{"compound": "vacuum-separated ZrO2 (011) slab containing 8 cation layers and constructed from the monoclinic structure (space group P21/c)", "system": "1 O removed per 38 Å² of each surface, with 2 Cl added in place of each", "method": "one-shot HSE06 on r2SCAN+rVV10 orbitals and geometries", "remark": "not checked against measurements; the k-mesh can miss a band edge", "electron affinity (from the bulk band edge, mean of both faces) [eV]": 4.16}
{"compound": "unsupported (100) nanosheet comprising 6 cationic layers of orthorhombic Pca21-Hf0.5Zr0.5O2", "system": "spontaneous polarization along c, Hf/Zr/Hf/Zr plane sequence, top and bottom surfaces each with 2 NH3 added per 26 Å²", "method": "HSE06 on r2SCAN+rVV10 geometries", "remark": "not checked against measurements; sensitive to the arrangement of H; the k-mesh can miss a band edge", "electron affinity (from the bulk band edge, polarization's positive face) [eV]": -0.80, "electron affinity (from the bulk band edge, polarization's negative face) [eV]": -0.08}
{"compound": "unsupported (110) nanosheet comprising 8 cationic layers of orthorhombic Pca21-HfO2", "system": "2 by 1 cell, nothing adsorbed on either side, c is the polar direction", "method": "r2SCAN+rVV10", "remark": "not checked against measurements; the k-mesh can miss a band edge", "electron affinity (from the bulk band edge, mean of both faces) [eV]": 1.24}